With r2SCAN meta-GGA, we obtain for tetragonal ZrTaSi$_2$As$_2$ in P4mm an As 4s-band center vs. E$_F$ (occupied states) of -11.08 eV, a 4p-projected electron count per As site in the occupied bands of 3.5 and an As 4p-band center vs. E$_F$ (occupied states) of -3.24 eV.